Simulation summary

clean copper (111) surface, reaction HfCl4 → HfCl3* + Cl* at a full inhibitor layer of 3-hexyne (bound by hexyne → C6H9* + ½ H2; 2.7 per nm²), 1.48 nm² of surface per supercell by r2SCAN+rVV10 (remark: the inhibitors move aside, over an unknown barrier) => Bader charge on the reacting Cu atom in the transition state 0.10 e, Bader charge on the reacting Hf atom in the transition state 2.33 e, Bader charge on the reacting Cl atom in the transition state -0.65 e